First-principles data

- adsorbate-free Ru(0001), surface Ru atom (bonded to 9 Ru, and to 2 C of the adsorbate; 0.1 Å above the adsorbate-free surface's top heavy atom) beside intact adsorbed RuCpEt(CO)2, adsorbate coverage of 0.99 per nm²: r2SCAN on r2SCAN+rVV10 geometries (remark: at best metastable, as a reacted form is lower) ground-state partial charge on Ru from Bader analysis 0.12 e, atoms-in-molecules (AIM) charge on Ru with the core vacancy present and its charge counted -0.16 e